With r²SCAN ΔSCF on r²SCAN+rVV10 geometries, we obtain for a surface O atom (bonded to Hf, and to C of the adsorbate; 0.9 Å above the adsorbate-free surface's top heavy atom) beside intact adsorbed CO2 on hydroxylated monoclinic HfO2(001), with 7.6 bridging OH per nm² (coverage 0.95 per nm²) (remark: its lab check passed, but had no case like this; a bond of the surface opens) an O 1s BE (vs. E_vac of the adsorbate-free surface, one-point calibration to experiment) of 536.57 eV, an O 1s relative binding energy (substrate line set to zero) of 1.27 eV, an O 1s XPS shift due to initial-state effects, measured from the substrate's own peak of 0.14 eV and an O 1s core-level shift from the substrate line (final-state part only) of 1.13 eV. Calculations on a surface O atom (bonded to H and Si, and to Ga of the adsorbate; level with the adsorbate-free surface's top heavy atom) beside the adsorbed product of the step O-GaEt2* → O-Ga(CH2CH2)* + C2H6 (earlier: GaEt3 binds at O-H and loses Et as C2H6) on SiO2(101) (α-cristobalite, single SiOH: 4.9 nm⁻²) (coverage 0.61 per nm²) with r²SCAN ΔSCF on r²SCAN+rVV10 geometries (remark: its lab check passed, but had no case like this; the product may have lower forms) yield an O 1s BE (vs. E_vac of the adsorbate-free surface, one-point calibration to experiment) of 539.69 eV, an O 1s relative binding energy (substrate line set to zero) of 1.71 eV, an O 1s XPS shift due to initial-state effects, measured from the substrate's own peak of 1.58 eV and an O 1s core-level shift from the substrate line (final-state part only) of 0.13 eV.